* WSeTe (space group #187): r²SCAN+rVV10 (remark: doubtful: it includes the strain energy of another functional's geometry) formation enthalpy -0.3 eV per atom
* Fe4NiCo3 (space group #229): DFT-LDA (remark: doubtful: it includes the strain energy of another functional's geometry) formation enthalpy 0.1 eV per atom
* GeTe (space group #216): PET-OMat-S (machine-learned potential) (remark: doubtful: it includes the strain energy of another functional's geometry) formation enthalpy 0.2 eV per atom [experimental value: GeTe (R3m): formation enthalpy = -7.8 kcal/mol (298 K)]
* Co3TaLi4O8 (space group #166): r²SCAN (remark: doubtful: it includes the strain energy of another functional's geometry) formation enthalpy -2.1 eV per atom
* Fe5Y3GeO14 (space group #143): PBE+U formation enthalpy -2.5 eV per atom
* AgSb2 (space group #14): GGA-PBEsol formation enthalpy 0.1 eV per atom
* GeSSe (space group P3m1): PW91 (remark: doubtful: it includes the strain energy of another functional's geometry) formation enthalpy -0.1 eV per atom
* In3NTe3 (space group P-62m): PET-OMat-S (machine-learned potential) formation enthalpy 0.2 eV per atom
* Fe17Th2 (space group #166): GGA-PBEsol formation enthalpy 0.0 eV per atom
* HfTiSr2O6 (space group #87): MACE-MPA-0 (machine-learned potential) formation enthalpy -3.4 eV per atom
* RuTi2HfO8 (space group #6): GGA-PBEsol (remark: doubtful) formation enthalpy -2.6 eV per atom
* IrAg (space group P-6m2): WC (remark: doubtful: it includes the strain energy of another functional's geometry) formation enthalpy 0.4 eV per atom
* AlZr6SiC4 (space group #187): r²SCAN+rVV10 (remark: doubtful: it includes the strain energy of another functional's geometry) formation enthalpy -0.9 eV per atom
* SnTaSe4, 2D form: GGA-PBE formation enthalpy -0.5 eV per atom
* Mn3Ni3Sn2 (space group Pm): DFT-LDA (remark: doubtful: it includes the strain energy of another functional's geometry) formation enthalpy 0.1 eV per atom
* Pt6GdLiO8 (space group #200): PBE+U formation enthalpy -1.3 eV per atom
* HfO2 (space group P42/nmc): DFT-LDA (remark: doubtful: it includes the strain energy of another functional's geometry) formation enthalpy -3.9 eV per atom [experimental value: HfO2 (phase not stated): formation enthalpy = -271 kcal/mol (298 K)]
* delta-TiN: GGA-PBEsol formation enthalpy -2.0 eV per atom [experimental value: formation enthalpy = -336 kJ/mol, or -1.74 eV/atom (NaCl type, 298 K)]
* ScAlO3 (space group R3m): r²SCAN formation enthalpy -3.3 eV per atom
* Ge4S5Se2Te (space group #8): rSCAN (remark: doubtful: it includes the strain energy of another functional's geometry) formation enthalpy -0.1 eV per atom
* ordered PtS0.5Se1.5 (space group #12): SevenNet-0 (machine-learned potential) (remark: doubtful: it includes the strain energy of another functional's geometry) formation enthalpy -0.3 eV per atom
* CoNa5O4 (space group #31): PBE+U formation enthalpy -1.5 eV per atom
* PbGe9 (space group #8): PET-OMAD-S (machine-learned potential) formation enthalpy 0.1 eV per atom
* Ta3SiGe4 (space group #215): GGA-PBEsol formation enthalpy 0.9 eV per atom
* ordered Ta0.5Nb0.5C (space group #123): r²SCAN (remark: doubtful: it includes the strain energy of another functional's geometry) formation enthalpy -0.7 eV per atom
* HfMoCN (space group P3m1): GGA-PBE formation enthalpy -0.6 eV per atom
* Zn2SnCaO4 (space group #12): GGA-PBE formation enthalpy -1.5 eV per atom
* cubic TiC: AM05 formation enthalpy -0.9 eV per atom [experimental value: formation enthalpy = -44.1 kcal/mol, or -0.956 eV/atom (298 K, composition TiC0.996, corrected with newer TiO2 formation heat, combustion calorimetry)]
* InGaB2N4 (space group #123): PET-MAD-S 1.6 (machine-learned potential) formation enthalpy 0.8 eV per atom
* La2MgGeO6 (space group #123): r²SCAN formation enthalpy -3.1 eV per atom
* Re2W2SSe7 (space group #156): r²SCAN+D3(BJ) formation enthalpy -0.4 eV per atom
* BiAgF4 (space group #166): GGA-PBE formation enthalpy -1.9 eV per atom